Formula	System	Theory	Remark	Result
OH-terminated m-HfO₂(-111) (terminal OH: 2.3 nm⁻², bridging OH: 2.3 nm⁻²)	O atom (in C2CoNO3; bonded to N) of the adsorbed product of the step Co(CO)3(NO) → Co(CO)2(NO)* + CO, adsorbate coverage of 0.76 per nm²	HSE06 ΔSCF on r2SCAN+rVV10 geometries	its lab check passed, but had no case like this; the product may have lower forms; less sure, as electrons probably drifted into a level that the hole pulls down	core-level O 1s binding energy (from the vacuum level of the adsorbate-free surface, calibrated to one measured line) 538.03 eV; core-level O 1s binding-energy shift (relative to the substrate's own line) 2.83 eV
bare α-Al2O3(0001)	surface O atom (bonded to 3 Al, and to S of the adsorbate; 0.1 Å below the adsorbate-free surface's top heavy atom) beside reacted SF4 (split into F3S (on O) and F (on Al)), coverage 0.73 per nm²	r2SCAN ΔSCF on r2SCAN+rVV10 geometries	its lab check passed, but had no case like this; other products may be lower	core-level O 1s binding energy (from the vacuum level of the adsorbate-free surface, calibrated to one measured line) 535.83 eV; core-level O 1s binding-energy shift (relative to the substrate's own line) 0.49 eV; initial-state part of the O 1s shift (relative to the substrate's own line) 0.66 eV; final-state (screening) part of the O 1s shift (relative to the substrate's own line) -0.17 eV
SiO₂(101) (α-cristobalite, single SiOH: 4.9 nm⁻²)	O atom (in C5H15N2O3Sn; bonded to 2 O) of the adsorbed product of the step O-SnMe(NMe2)2* + O3 → O-Sn(NMe2)2(OOOMe)* (earlier: SnMe(NMe2)3 binds at O-H and loses NMe2 as HNMe2), adsorbate coverage of 0.61 per nm²	HSE06 ΔSCF on r2SCAN+rVV10 geometries	its lab check passed, but had no case like this; the product may have lower forms; less sure, as electrons probably drifted into a level that the hole pulls down	core-level O 1s binding energy (from the vacuum level of the adsorbate-free surface, calibrated to one measured line) 540.76 eV; core-level O 1s binding-energy shift (relative to the substrate's own line) 2.81 eV
p(2×2) asymmetric-dimer reconstruction of clean Ge(100)	O atom (bonded to O, and to Ge of the surface; one of 2 alike) of intact adsorbed O3, adsorbate coverage of 0.78 per nm²	HSE06 ΔSCF on r2SCAN+rVV10 geometries	at best metastable, as a reacted form is lower; less sure, as electrons probably drifted into a level that the hole pulls down	core-level O 1s binding energy (from the vacuum level of the adsorbate-free surface, calibrated to one measured line) 536.07 eV
OH-terminated m-ZrO₂(001) (7.5 bridging OH nm⁻²)	surface O atom (bonded to H and 2 Zr; donating an H bond to O; 0.2 Å below the adsorbate-free surface's top heavy atom) beside the adsorbed product of the step O-HfCl3* + H2O → O-HfCl2(OH)* + HCl (earlier: HfCl4 binds at O-H and loses Cl as HCl), adsorbate coverage of 0.93 per nm²	HSE06 ΔSCF on r2SCAN+rVV10 geometries	its lab check passed, but had no case like this; the product may have lower forms	core-level O 1s binding energy (from the vacuum level of the adsorbate-free surface, calibrated to one measured line) 536.12 eV; core-level O 1s binding-energy shift (relative to the substrate's own line) 1.07 eV
(0001) face of hexagonal-phase La₂O₃ after hydroxylation, with OH at an areal density of 10.0 nm⁻²	O atom (in HO2; bonded to H and O, and to La of the surface; donating an H bond to O) of the adsorbed product of the step OH* + H2O2 → OOH* + H2O, adsorbate coverage of 0.83 per nm²	PBEsol ΔSCF on r2SCAN+rVV10 geometries	its lab check passed, but had no case like this; one of several forms of this termination; the surface is metastable, as it has a lower form; the product may have lower forms; a little less sure, as it converged slowly	core-level O 1s binding energy (from the vacuum level of the adsorbate-free surface, calibrated to one measured line) 536.52 eV
hydroxylated anatase TiO₂(001) at a terminal OH coverage of 4.7 nm⁻²	surface O atom (bonded to Ti, and to Ti of the adsorbate; 0.1 Å above the adsorbate-free surface's top heavy atom) beside the adsorbed product of the step O-TiF3* + H2O → O-TiF2(OH)* + HF (earlier: TiF4 binds at O-H and loses F as HF), adsorbate coverage of 0.78 per nm²	PBEsol ΔSCF on r2SCAN+rVV10 geometries	its lab check passed, but had no case like this; the real surface's full reconstruction is left out; the product may have lower forms	core-level O 1s binding energy (from the vacuum level of the adsorbate-free surface, calibrated to one measured line) 535.88 eV; core-level O 1s binding-energy shift (relative to the substrate's own line) 0.19 eV